compound, space group, functional, remark, heat of formation [eV/atom]
Sc3InGa2N6, P3m1, r2SCAN+rVV10+SOC, -, -1.19
NiAgIn, P6₃/mmc, PBEsol, -, 0.17
Pr₄V₇Sn₂Ge₄, C2/m, PBE, -, -0.29
RuPd, Pm3̄m, PBEsol, doubtful: it includes the strain energy of another functional's geometry, 0.52